r2SCAN meta-GGA predicts that Zr4FeRh in P4/mcc, #124 has a magnetic moment of 0.00 μB per atom.